Formula & Symmetry & Case & Method & Density of states within about 0.4 eV of the Fermi energy [states/eV per atom] & Spin polarization near the Fermi level [%] & net spin magnetisation per cell [μ_B] & max. atomic spin moment m_s [μ_B] \\
\hline
orthorhombic LaNiO3 & Imma & neutral O monovacancy (5-fold site), 40-atom cell & DFT (r2SCAN) & 0.103 & 7.97 & 7.957 & 1.335 \\